{"formula": "Mo(110) surface with a 1/2 ML (2×1) oxygen overlayer in threefold sites", "case": "surface Mo atom (bonded to O and 10 Mo, and to I of the adsorbate; 1.1 Å below the adsorbate-free surface's top heavy atom) beside intact adsorbed SiH2I2, at a coverage of 0.89/nm²", "xc": "PBEsol ΔSCF on r²SCAN+rVV10 geometries", "remark": "its lab check passed, but had no case like this; at best metastable, as a reacted form is lower", "binding energy of the Mo 3d5/2 photoemission line (zero at the Fermi level, calibrated using one measured line) [eV]": 228.03, "ΔBE(Mo 3d5/2) vs. the substrate peak [eV]": 0.14}